Formula & System & Theory & Remark & Initial-state chemical shift of the O 1s binding energy from its mean in the defect-free film [eV] & ΔE_B(O 1s, initial state) with respect to the same site in the defect-free cell [eV] \\
\hline
low-density a-InGaZnO₄ (ρ = 5.24 g/cm³) & O atom (bonded to 2 In and 1 Ga; 2.80 Å from the defect) at interstitial H (charge +1; as a hydroxyl; nearest metals Zn at 2.4 Å, In at 2.6 Å, Zn at 2.6 Å, Zn at 2.8 Å and In at 2.9 Å) & DFT-r2SCAN & not checked against measurements; a learned potential made the glass; without the cell's charged background, about 0.2 eV higher per unit of positive charge; with the core hole its sign may differ & 0.24 & 0.12 \\